Computed values

r2SCAN run on calcium metagermanate (P1̄, No. 2) finished: shear modulus = 36.0 GPa, Young's modulus = 92.8 GPa, Poisson ratio = 0.29, density = 3.96 g/cm³, hydrostatic bulk modulus = 71.2 GPa, universal anisotropy index = 1.2; vs measured: density = 3.75 g/cm³ (wollastonite type), bulk modulus = 82 GPa (wollastonite); CaGeO3 (perovskite, Pnma): shear modulus = 109 GPa (isotropic aggregate value)
r2SCAN+U run on SnVSbO₆ (P3̄1c, No. 163) finished: shear modulus = 102 GPa, Young's modulus = 262 GPa, Poisson ratio = 0.29, density = 6.38 g/cm³, hydrostatic bulk modulus = 203 GPa, universal anisotropy index = 0.29
r2SCAN run on intermetallic Ca₃ZnIn₂ (Cmmm, No. 65) finished: shear modulus = 19.9 GPa, Young's modulus = 50.6 GPa, Poisson ratio = 0.27, density = 4.25 g/cm³, hydrostatic bulk modulus = 37.3 GPa, universal anisotropy index = 5.0
r2SCAN+U run on barium copper cobalt fluoride BaCuCo₂F₈ (P1̄, No. 2) finished: shear modulus = 20.0 GPa, Young's modulus = 51.9 GPa, Poisson ratio = 0.30, density = 4.48 g/cm³, hydrostatic bulk modulus = 38.0 GPa, universal anisotropy index = 1.3
r2SCAN run on zirconium platinum aluminum silicide Zr₂Pt₄AlSi₃ (P4̄m2, No. 115) finished: shear modulus = 70.7 GPa, Young's modulus = 189 GPa, Poisson ratio = 0.34, density = 10.9 g/cm³, hydrostatic bulk modulus = 191 GPa, universal anisotropy index = 0.04
r2SCAN+U run on titanium oxide Ti₁₁O₁₈ (P1, No. 1) finished: shear modulus = 71.8 GPa, Young's modulus = 189 GPa, Poisson ratio = 0.32, density = 4.25 g/cm³, hydrostatic bulk modulus = 171 GPa, universal anisotropy index = 0.03
r2SCAN run on europium platinum silicide EuPtSi (P2₁3, No. 198) finished: shear modulus = 27.7 GPa, Young's modulus = 75.6 GPa, Poisson ratio = 0.36, density = 9.42 g/cm³, hydrostatic bulk modulus = 92.9 GPa, universal anisotropy index = 0.46
r2SCAN+U run on α-manganese(IV) fluoride finished: shear modulus = 19.3 GPa, Young's modulus = 47.2 GPa, Poisson ratio = 0.22, density = 3.61 g/cm³, hydrostatic bulk modulus = 16.1 GPa, universal anisotropy index = 5.0
r2SCAN run on Y₅P₄Se (Immm, No. 71) finished: shear modulus = 63.5 GPa, Young's modulus = 154 GPa, Poisson ratio = 0.21, density = 4.66 g/cm³, hydrostatic bulk modulus = 89.6 GPa, universal anisotropy index = 0.42
r2SCAN+rVV10 run on Au2BiSb2 (R-3m) finished: shear modulus = 7.2 GPa, Young's modulus = 21.0 GPa, Poisson ratio = 0.45, density = 10.4 g/cm³, hydrostatic bulk modulus = 75.1 GPa, universal anisotropy index = 14
r2SCAN run on barium magnesium palladium arsenide Ba₂MgPd₃As₄ (P4̄m2, No. 115) finished: shear modulus = 36.9 GPa, Young's modulus = 95.3 GPa, Poisson ratio = 0.29, density = 7.00 g/cm³, hydrostatic bulk modulus = 76.6 GPa, universal anisotropy index = 0.31
r2SCAN run on BaMg2RhIn (P4/mmm) finished: shear modulus = 26.7 GPa, Young's modulus = 68.3 GPa, Poisson ratio = 0.28, density = 4.97 g/cm³, hydrostatic bulk modulus = 50.7 GPa, universal anisotropy index = 2.4
r2SCAN run on hafnium indium aluminum carbide Hf₄InAlC₂ (P3̄m1, No. 164) finished: shear modulus = 107 GPa, Young's modulus = 257 GPa, Poisson ratio = 0.20, density = 10.7 g/cm³, hydrostatic bulk modulus = 141 GPa, universal anisotropy index = 0.03
r2SCAN run on Li2MnSnS4 (Pna21) finished: shear modulus = 16.5 GPa, Young's modulus = 43.5 GPa, Poisson ratio = 0.32, density = 2.97 g/cm³, hydrostatic bulk modulus = 39.2 GPa, universal anisotropy index = 0.13; vs measured: density = 2.981 g/cm³ (α, orthorhombic, X-ray density)
r2SCAN run on intermetallic Sc₂RuIr (P4/mmm, No. 123) finished: shear modulus = 78.4 GPa, Young's modulus = 203 GPa, Poisson ratio = 0.30, density = 9.71 g/cm³, hydrostatic bulk modulus = 167 GPa, universal anisotropy index = 0.08
r2SCAN run on CaNbN2 (R-3m) finished: shear modulus = 147 GPa, Young's modulus = 357 GPa, Poisson ratio = 0.21, density = 5.53 g/cm³, hydrostatic bulk modulus = 206 GPa, universal anisotropy index = 0.09